DFT results

MgO, Mn substituting for Mg, neutral charge state, spin magnetic moment 5 μB by DFT-r2SCAN -> distance from Mn to O (the 6 nearest O) 2.16 Å, stretching force constant between Mn and O (the 6 nearest O) 2.7 eV/Å²